r²SCAN run on Mg2ZnF6 [Cmmm, No. 65] finished: G-modulus = 48 GPa, Young modulus = 126 GPa
r2SCAN+rVV10 run on Sn11As4 [F-43m] finished: G-modulus = 22 GPa, Young modulus = 57 GPa
r²SCAN run on KBa2V4Si2N11 [P4bm, No. 100] finished: G-modulus = 60 GPa, Young modulus = 151 GPa
r²SCAN run on Cu3Au-type PtCu3 finished: G-modulus = 61 GPa, Young modulus = 166 GPa
r2SCAN+rVV10 run on OsIrGeAs3 [Pm, No. 6] finished: G-modulus = 124 GPa, Young modulus = 301 GPa
r²SCAN run on Li5Zn2Ni3In5O15 [C2, No. 5] finished: G-modulus = 75 GPa, Young modulus = 191 GPa
GGA-PBEsol run on NaLi2NiBe2Ga4As4 [R-3m, No. 166] finished: G-modulus = 35 GPa, Young modulus = 86 GPa
r²SCAN run on SrGe3Si4 [R-3m, No. 166] finished: G-modulus = 53 GPa, Young modulus = 129 GPa
r²SCAN run on CuBSe2 [P-4m2, No. 115] finished: G-modulus = 51 GPa, Young modulus = 129 GPa
r²SCAN run on ScZr2 [P63/mmc] finished: G-modulus = 35 GPa, Young modulus = 91 GPa
r²SCAN run on Al32O47 [P1, No. 1] finished: G-modulus = 160 GPa, Young modulus = 396 GPa
r²SCAN run on HfTi2Mo3Si12 [C222, No. 21] finished: G-modulus = 146 GPa, Young modulus = 345 GPa
r2SCAN+rVV10 run on Lu2CdS4 [Fd-3m] finished: G-modulus = 25 GPa, Young modulus = 68 GPa
r²SCAN run on Ca3AgHClF3 [Imm2, No. 44] finished: G-modulus = 10 GPa, Young modulus = 28 GPa
r2SCAN+rVV10 run on Cs2CdGeS4 [Pca21, No. 29] finished: G-modulus = 12 GPa, Young modulus = 32 GPa
r²SCAN run on CdIr2Se4 [Fd-3m, No. 227] finished: G-modulus = 37 GPa, Young modulus = 98.8 GPa